First-principles data

Sc₃RuAg₂(110) slab in P4/mmm, film thickness 4.6 Å; HSE; WF 3.47 eV
Ta₁₅Ru in Pm3̄m, neutral V_Ta (site 2 of 4), 32 atoms per supercell; GGA-PBEsol; density of electronic states g(E) within roughly 0.4 eV on either side of the Fermi level 1.106 states/eV per atom
Y₂Cu₂Ga(100) slab in C2/c, film thickness 9.1 Å; HSE; calculated energy gap 0.00 eV
Sb₂Se₂Te in R3m, Zr_Sb (next to 6 Se), sublattice concentration 1/14; TM (remark: doubtful: it includes the strain energy of another functional's geometry); energy of substitution -2.42 eV
Ba₂PI in R3̄m, neutral V_Ba, 28-atom cell, chemical potentials of the pure elements; r²SCAN; ΔEf 4.87 eV
Au₄GaSnSb₂(100) slab in I4/mmm, film thickness 14.0 Å; GGA-PBEsol; specific surface energy 0.49 J/m^2
Sc10Ga3Sb3 in P-62m, neutral Sc-on-Ga antisite, 32-atom cell, from the pure elements; GGA-PBEsol; ΔEf 2.69 eV
MgAg₂Cu in I4̄m2, neutral Hᵢ, 36-atom cell, chemical potentials of the pure elements; OFR2 (remark: doubtful: it includes the strain energy of another functional's geometry); ΔEf 0.44 eV
NiAs-type MgTe in P63/mmc, Y substituting for Mg, 1 in 18; HSE; calculated largest spacing between adjacent energy levels near the Fermi level 1.440 eV; calculated HOMO-LUMO gap 0.000 eV; vs measured: undoped MgTe (phase not stated): band gap = 3.5 eV (approximate)
anticotunnite lithium oxide(010) slab, film thickness 7.7 Å; optB88-vdW; ionization potential 4.00 eV
TiMo₃S₆Se₂ in Pmm2, neutral V_S (next to 2 Mo and 1 Ti), 24-atom cell, chemical potentials of the pure elements; mBEEF (remark: doubtful: it includes the strain energy of another functional's geometry); ΔEf 1.82 eV
MgFe₆Ge₆(101̄1) slab in P6/mmm, film thickness 3.8 Å; GGA-PBEsol; WF 4.53 eV
ScPd4Au3 in I4/mmm, (100) surface, 6.1 Å film; GGA-PBEsol; specific surface energy 1.63 J/m^2
CaMn4Al8 in I4/mmm, neutral Mn vacancy, 26-atom cell; HSE; density of electronic states g(E) within roughly 0.4 eV on either side of the Fermi level 0.357 states/eV per atom; spin polarization near the Fermi level -30.68 %; total magnetic moment per cell 20.54 μB; max. atomic spin moment ms 3.392 μB
Y₃Mn₂Ge₇ in Cmmm, Si_Ge (site 2 of 4), with 7.14% silicon; LDA; density of electronic states g(E) within roughly 0.4 eV on either side of the Fermi level 0.589 states/eV per atom
Mn6CN2 in P-31m, S substituting for N, 1 in 6; SOGGA; density of electronic states g(E) within roughly 0.4 eV on either side of the Fermi level 0.790 states/eV per atom; spin polarization near the Fermi level 8.02 %; total magnetic moment per cell 38.09 μB; max. atomic spin moment ms 2.215 μB